Computed values

| formula | space group | theory | remark | E_f [eV atom⁻¹] | observed |
|---|---|---|---|---|---|
| tetragonal PdAu4 | I4/m | LDA | doubtful: it includes the strain energy of another functional's geometry | -0.04 | - |
| La2Pd2Si3Ge | Amm2 | r²SCAN | - | -0.91 | - |
| cubic MgScNiCu | F-43m | r²SCAN | - | -0.25 | - |
| KGeVCl6 | P312 | PBEsol | - | -1.33 | - |
| cubic PtS2 | Fd-3m | MACE-MPA-0+D3(BJ) (machine-learned potential) | - | -0.41 | PtS2 (P-3m1): formation enthalpy -108.8 kJ/mol, or -0.3759 eV/atom |
| monoclinic VSnS4 | P2/c | LDA | doubtful: it includes the strain energy of another functional's geometry | -0.69 | - |
| trigonal Hf6InGaN | P3m1 | rVV10 | - | -0.48 | - |
| tetragonal DyAgSb2 | P4/nmm | PBEsol | - | -0.67 | - |
| orthorhombic Zr2Cu3Al | Fmmm | r²SCAN | - | -0.25 | - |
| monoclinic InGa3P2Sb2 | C2 | HSE06 | doubtful: it includes the strain energy of another functional's geometry | -0.31 | - |
| orthorhombic Sn3Si2 | Imma | HSE06 | - | 0.16 | - |
| monoclinic BaCuCoF6 | C2 | PBEsol | - | -2.34 | - |
| orthorhombic GaO | Immm | r²SCAN | - | -1.70 | - |
| cubic BaSi2 | P4332 | MS0 | - | -0.30 | BaSi2 (Pnma): formation enthalpy -36.6 kcal/mol (298 K) |
| NiAs-type NbS | P63/mmc | mBEEF | doubtful: it includes the strain energy of another functional's geometry | -0.90 | - |
| monoclinic Hf2WAl2Ga | C2/m | r²SCAN | - | -0.40 | - |
| tetragonal Ti2Co2Pd | P4/mbm | HSE06 | doubtful: it includes the strain energy of another functional's geometry | -0.22 | - |
| NbMo2Pt2Si6 | Cm | PBEsol | - | -0.43 | - |
| orthorhombic K2LiGaP2 | Ibam | PET-OMAD-S (machine-learned potential) | - | -0.56 | - |
| tetragonal BaCoAuP | P4/nmm | BEEF-vdW | doubtful: it includes the strain energy of another functional's geometry | -0.68 | - |
| orthorhombic K2PdF3Br | Amm2 | HSE06 | - | -2.08 | - |
| orthorhombic MoB | Pnma | r²SCAN | - | -0.48 | MoB (phase not stated): formation enthalpy -21 kcal/mol (298 K) |
| cubic NiSeS | P213 | MS-B86bl | doubtful: it includes the strain energy of another functional's geometry | -0.10 | - |
| W2Al3Ge | Amm2 | TM | doubtful: it includes the strain energy of another functional's geometry | -0.03 | - |
| monoclinic BaCa4Te5 | C2/m | TM | doubtful: it includes the strain energy of another functional's geometry | -1.72 | - |
| orthorhombic Pd8Zn2As | Immm | HSE06 | doubtful: it includes the strain energy of another functional's geometry | -0.51 | - |
| tetragonal EuNiGe3 | I4mm | SevenNet-l3i5 (machine-learned potential) | - | -0.55 | - |
| HfTaAu | P4/nmm | optB88-vdW | doubtful: it includes the strain energy of another functional's geometry | -0.37 | - |
| Y3Ag3Si2Ge | P-62m | vdW-DF | doubtful: it includes the strain energy of another functional's geometry | -0.56 | - |
| monoclinic CaPdF5 | C2/c | PBEsol | - | -2.40 | - |
| monoclinic Hf3SnSe8 | P2/m | PET-MAD-S 1.6+D3(BJ) (machine-learned potential) | - | -1.25 | - |
| orthorhombic Ag7AuSn | Imm2 | SevenNet-l3i5 (machine-learned potential) | - | -0.02 | - |